{"formula": "CaCu2O2", "sg": "I41/amd, #141", "case": "+1.6% uniaxial strain along [110]", "xc": "r²SCAN", "energy relative to the unstrained cell [meV/atom]": 0.569, "uniaxial stress, positive in tension [GPa]": 1.035}